[HSE06-D3(BJ)//r2SCAN+rVV10] (0001) surface of fluorinated α-Al2O3, 10.2 F atoms/nm², ligand transfer F* + SiCl(CH3)3 → Cl* + SiF(CH3)3, which hands Cl to a top Al atom (originally bonded to 2 O and 2 F), cell area 1.37 nm² (remark: not checked against measurements; the starting site has a lower form): energy of the deepest minimum found relative to the separated reactants = -1.38 eV, ΔE from the most strongly bound state found to the isolated products = 1.16 eV
[r2SCAN+rVV10] ZnF2(110) surface, ligand transfer F* + GeCl4 → Cl* + GeFCl3, which hands Cl to a top Zn atom (originally bonded to 5 F), cell area 1.65 nm² (remark: not checked against measurements): energy of the deepest minimum found relative to the separated reactants = -1.21 eV, ΔE from the most strongly bound state found to the isolated products = 1.00 eV
[RPBE//r2SCAN+rVV10] GaF3(01-12) at its fivefold site, ligand transfer F* + SiCl(CH3)3 → Cl* + SiF(CH3)3, which hands Cl to a top Ga atom (originally bonded to 5 F), cell area 2.01 nm² (remark: not checked against measurements): energy of the deepest minimum found relative to the separated reactants = -0.86 eV